Calculated properties

* In4Ga2AlP7 in R3m, No. 160, neutral Vac_{In} (site 4 of 4), simulation box of 42 atoms: GGA-PBEsol (remark: doubtful) net spin magnetic moment per cell 0.984 μ_B
* Sr2CaPbSe4 in P2/m, Al substituting for Pb, 1 in 4: r2SCAN+rVV10 net spin magnetic moment per cell 1 μ_B, maximum spin magnetic moment on a single atom 0.434 μ_B
* rock-salt SnSe, Nb_{Sn}, with 6.25% niobium: GGA-PBEsol (remark: doubtful: the moment doesn't fit the electron count, so bands are partly filled on this k-mesh) net spin magnetic moment per cell 1.631 μ_B, maximum spin magnetic moment on a single atom 1.125 μ_B
* CaAgRhH6 in F-43m, No. 216, Na_{Ca}, 1/8 substitution: mBEEF (remark: doubtful: the moment doesn't fit the electron count, so bands are partly filled on this k-mesh) net spin magnetic moment per cell 0.750 μ_B, maximum spin magnetic moment on a single atom 0.042 μ_B
* HfTe5 in Cmcm, No. 63, vanadium replacing Hf, 1/6 substitution: LDA net spin magnetic moment per cell 0.980 μ_B, maximum spin magnetic moment on a single atom 1.122 μ_B
* CrIr2Rh in I-4m2, No. 119, neutral Cr_{Ir} (site 1 of 2), simulation box of 32 atoms: r²SCAN (remark: doubtful) net spin magnetic moment per cell 16.96 μ_B, maximum spin magnetic moment on a single atom 2.776 μ_B
* CuAlSTe in Cc, No. 9, Sb_{Te}, 1/8 substitution: r²SCAN net spin magnetic moment per cell 1 μ_B, maximum spin magnetic moment on a single atom 0.184 μ_B
* Al4P3As in Amm2, No. 38, neutral Vac_{As}, simulation box of 32 atoms: PBEsol+D3 (remark: doubtful: the moment doesn't fit the electron count, so bands are partly filled on this k-mesh) net spin magnetic moment per cell 0.556 μ_B, maximum spin magnetic moment on a single atom 0.118 μ_B
* TiVO3 in R-3, Sn substituting for Ti, 1 in 8: vdW-DF-cx net spin magnetic moment per cell 0.000 μ_B, maximum spin magnetic moment on a single atom 2.074 μ_B
* PbFe2HfO6 in Amm2, neutral O vacancy (next to 2 Fe and 1 Hf), 30-atom cell: BEEF-vdW (remark: not the ground state) net spin magnetic moment per cell 28 μ_B, maximum spin magnetic moment on a single atom 3.894 μ_B
* KNa2NiO2 in I4/mmm, No. 139, Fe_{Ni}, 1/5 substitution: r²SCAN net spin magnetic moment per cell 7 μ_B
* Sr3AsClBr2 in P4/mmm, Se substituting for Br, 1 in 8: HSE (remark: doubtful) net spin magnetic moment per cell 0.001 μ_B, maximum spin magnetic moment on a single atom 0.000 μ_B
* MgCdTe2 in R3m, No. 160, Ag_{Mg} (site 1 of 2), 1/8 substitution: r²SCAN (remark: doubtful) net spin magnetic moment per cell 0.481 μ_B, maximum spin magnetic moment on a single atom 0.075 μ_B
* Rb2NaIrCl6 in I4/m, No. 87, neutral Cl_{i}, simulation box of 30 atoms: r²SCAN net spin magnetic moment per cell 1 μ_B, maximum spin magnetic moment on a single atom 0.203 μ_B
* Ba2LaTaO6 in R-3, No. 148, Na_{Ta}, 1/4 substitution: HSE (remark: doubtful) net spin magnetic moment per cell 4 μ_B
* MgCd4S5 in Cm, No. 8, Cl_{S} (site 2 of 5), 1/15 substitution: HSE (remark: doubtful) net spin magnetic moment per cell 0.000 μ_B, maximum spin magnetic moment on a single atom 0.000 μ_B